{"formula": "clean amorphous InGaZnO4 surface", "case": "Cl atom (bonded to Si; Cl-Si 2.19 Å) of intact adsorbed Si2Cl6, coverage 0.86 × 10¹⁴ cm⁻²", "xc": "HSE06 ΔSCF on r²SCAN+rVV10 geometries", "remark": "its lab check passed, but had no case like this; one small patch, and a learned potential made the glass; at best metastable, as a reacted form is lower", "core-level Cl 2p3/2 binding energy (from the vacuum level of the adsorbate-free surface, calibrated to one measured line) [eV]": 204.51}
{"formula": "a free-standing (100) film of 6 cation layers cut from polar orthorhombic (Pca21) HfO2", "case": "polar axis c, with 2 HF taken up on each face per 25 Å² cell", "xc": "r²SCAN+rVV10", "remark": "not checked against measurements", "mean cation Bader charge in cation layer 1 (counted from the surface, mean of both faces) [e]": 2.71, "mean cation Bader charge in cation layer 2 (counted from the surface, mean of both faces) [e]": 2.66, "mean cation Bader charge in cation layer 3 (counted from the surface, mean of both faces) [e]": 2.66}
{"formula": "TiN(111) with a mixed O/OH termination (O:OH = 2:1) filling all sites of the next N layer", "case": "surface Ti atom (bonded to 3 O, and to 2 O of the adsorbate; 0.9 Å above the adsorbate-free surface's top heavy atom; one of 2 alike) beside intact adsorbed RuO4, coverage 1.08 × 10¹⁴ cm⁻²", "xc": "r²SCAN on r²SCAN+rVV10 geometries", "remark": "an idealized termination; partly dissociated, with a bond stretched by over 18%; a bond of the surface opens", "Bader charge of Ti (ground state) [e]": 2.19, "Bader charge of Ti (with the core hole, counting its charge) [e]": 1.83, "range of the initial-state Ti 2p3/2 shifts over the like atoms (highest less lowest) [eV]": 0.09}
{"formula": "RhB", "sg": "P63/mmc", "case": "(10-11) top surface, current in that plane and perpendicular to [-12-10], single crystal with fully diffuse surfaces", "xc": "r²SCAN + a Boltzmann size-effect model", "remark": "not checked against measurements; its bulk resistivity comes from a calculation that missed its lab check", "square-wire resistivity at 295 K (5 nm wide) [μΩ cm]": 38.8, "square-wire resistivity at 295 K (10 nm wide) [μΩ cm]": 22.7, "square-wire resistivity at 295 K (20 nm wide) [μΩ cm]": 14.5}
{"formula": "near-interface O vacancy with 2 N substituted for 2 O beside it, for amorphous HfO2 on amorphous In2O3", "case": "in the amorphous In2O3, 0.6 Å away from interface 1", "xc": "HSE", "remark": "one site in one model", "net spin moment (charge state -1) [μB]": 1, "largest Hirshfeld spin of one atom, on N (charge state -1) [μB]": 0.82}
{"formula": "amorphous InGaZnO_x (In/Ga/Zn molar ratio 2/1/2)", "case": "Zn atom (bonded to 5 O; 3.87 Å from the defect) at interstitial H (charge +1; as a hydroxyl; nearest metals Ga at 2.4 Å, In at 2.4 Å, In at 2.7 Å, Zn at 2.8 Å and Zn at 3.0 Å)", "xc": "HSE06 on r²SCAN geometries", "remark": "such values missed their lab check; a learned potential made the glass", "quadrupole coupling C_Q of ⁶⁷Zn [MHz]": -7.2}
{"formula": "P21/c monoclinic phase of HfO2 with Sc dopants at 6.25% of cation sites and charge-neutralizing O vacancies at 1.56% of sites", "case": "+2% biaxial strain relative to the polar phase's (111) plane, lowest-energy orientation for this phase, one Hf30Sc2O63 SQS cell", "xc": "r²SCAN", "remark": "not checked against measurements", "shortest edge of the pseudocubic cell [Å]": 4.952, "middle edge of the pseudocubic cell [Å]": 5.119, "longest edge of the pseudocubic cell [Å]": 5.301}
{"formula": "reaction Ir(acac)(CO)2* + O* → Ir(CO)2* + CH3C(O)2CHC(CH3)O* on Ir(111)", "case": "acac: acetylacetonate", "xc": "harmonic transition-state theory on RPBE//rev-vdW-DF2", "remark": "the path may rise further; only an estimate, as no saddle converged", "log10 of the forward rate constant in s⁻¹ (200 °C, per site at unit coverages)": -10.8, "log10 of the forward rate constant in s⁻¹ (300 °C, per site at unit coverages)": -6.6, "log10 of the forward rate constant in s⁻¹ (400 °C, per site at unit coverages)": -3.6, "log10 of the backward rate constant in s⁻¹ (300 °C, per site at unit coverages)": -1.3}
{"formula": "the reaction BH2OC(CF3)(CHC(CF3)(O))* → hfac* + BH2* on Rh(211)", "case": "hfac: hexafluoroacetylacetonate", "xc": "harmonic transition-state theory on rev-vdW-DF2", "remark": "this method missed its lab check on barriers", "log10 of the forward rate constant in s⁻¹ (200 °C)": -0.5, "log10 of the forward rate constant in s⁻¹ (300 °C)": 1.9, "log10 of the forward rate constant in s⁻¹ (400 °C)": 3.6, "log10 of the backward rate constant in s⁻¹ (300 °C, per site at unit coverages)": 2.1, "log10 of the reaction probability per collision from the gas (300 °C)": 0.0}
{"formula": "erbium-doped HfO2 in the polar Pca2_1 phase, Er on 12.5% of cation sites with compensating V_O on 3.12% of O sites", "case": "stress-free, one Hf28Er4O62 SQS, most favourable unconstrained ferroelectric reversal path identified in a cell of 32 f.u.", "xc": "HSE06 on r²SCAN+rVV10 geometries", "remark": "not checked against measurements; its saddle is one of uniform reversal", "switching barrier [meV per formula unit]": 33.2}
{"formula": "ring opening of adsorbed cyclo[C(O)CCHCHCH] to CHCHCHCCO* on Cu(111)", "xc": "RPBE//rev-vdW-DF2", "remark": "not checked against measurements", "reaction energy (each species adsorbed separately) [eV]": 0.33}
{"formula": "hydroxylated α-cristobalite SiO2(101) (single silanols, 4.9 OH/nm²)", "case": "F atom (bonded to Al; accepting an H bond from O; one of 2 alike) of intact adsorbed AlF3, coverage 0.61 × 10¹⁴ cm⁻²", "xc": "r²SCAN on r²SCAN+rVV10 geometries", "Bader charge of F (ground state) [e]": -0.84, "Bader charge of F (with the core hole, counting its charge) [e]": 0.01, "adsorbate's gain of Bader electrons with the core hole (which overstates the charge transfer)": 0.09}